Computed values

Within r2SCAN on a learned potential's paths, Sr diffusion via vacancies in pseudowollastonite-type strontium metasilicate (ion charge: 2, path: the easiest that leads in all three directions) is found to have an energy barrier for 3D migration of 3.31 eV.
Within r2SCAN on a learned potential's paths, migration of the O interstitial in hexagonal zirconium monoxide (path: the easiest that leads in all three directions) is found to have an energy barrier for 3D migration of 3.40 eV.
Ca diffusion via vacancies in ZrCa2O4 (space group Pbam) (ion charge: 2, path: the easiest that leads in all three directions) was studied in r2SCAN on a learned potential's paths, where its energy barrier for 3D migration equals 2.02 eV.
Si diffusion via vacancies in C40 tantalum disilicide (path: the easiest that leads in all three directions) was studied in r2SCAN on a learned potential's paths, where its energy barrier for 3D migration equals 0.93 eV.
Ga migration by the vacancy mechanism in GaNbO4 (space group C2/m) (charge: 3, path: the easiest that leads in all three directions) was studied in r2SCAN on a learned potential's paths, where its energy barrier for 3D migration equals 3.76 eV.
Within r2SCAN on a learned potential's paths, migration of the As interstitial in niobium arsenide (space group I4_1md) (path: the easiest that leads in all three directions) is found to have an energy barrier for 3D migration of 0.59 eV.
Within r2SCAN on a learned potential's paths, Sr diffusion via vacancies in Ga3Sr2Si (space group Fmmm) (path: the easiest that leads in all three directions) is found to have an energy barrier for 3D migration of 4.05 eV.
Migration of the Ba interstitial in CuNiBa6 (space group P-31c) (path: the easiest that leads in all three directions) was studied in r2SCAN on a learned potential's paths, where its energy barrier for 3D migration equals 0.11 eV.